DFT results

- MgMnZnN3 (space group Cc): PBEsol average DOS within approximately ±0.4 eV of the Fermi level 0.253 states/eV per atom, near-EF spin polarization 9.20 %, maximum local spin moment 1.705 Bohr magnetons
- YGaN2 (space group P-4m2): PBE c13 106.8 GPa, c33 160.6 GPa, c44 32.41 GPa
- PbC (space group P-6m2): r2SCAN average DOS within approximately ±0.2 eV of the Fermi level 0.511 states/eV per atom, average vF 7.934 10⁵ m/s
- ordered Si0.5Sn0.5 (space group P-6m2): PET-OMAD-S (machine-learned potential) volume 27 A^3/atom
- In2BSb3 (space group P-3m1): PET-OMat-S (machine-learned potential) (remark: without LO-TO splitting) maximum zone-center phonon frequency (no LO-TO splitting) 310 1/cm
- Ba2PbSn3O9 (space group P4/mmm): PBE volume 14 A^3/atom
- MoW3Se6Te2, two-dimensional crystal: PBEsol lattice constant a 6.652 Å, b lattice parameter 11.50 Å, average distance from each atom to its closest neighbor 2.551 Å, height difference Δz between the highest and lowest atoms 3.566 Å, minimum distance from W to its nearest neighbors 2.519 Å, longest W bond length in the first coordination shell 2.713 Å
- TaZr2NbSi4 (space group Pmmm): PET-MAD-S 1.6 (machine-learned potential) volume 17 A^3/atom